{"formula": "LaMnGe3", "sg": "Cmmm, No. 65", "xc": "r²SCAN", "formation energy from the elements [eV atom⁻¹]": -0.45}
{"formula": "CeCrGe3", "sg": "P6_3/mmc, No. 194", "xc": "r²SCAN", "formation energy from the elements [eV atom⁻¹]": -0.46}